Simulation summary

Q: What does HSE06 give for Ag3As11 (Cm)?
A: The d_avg (As site to first-shell neighbours) is 2.491 Å.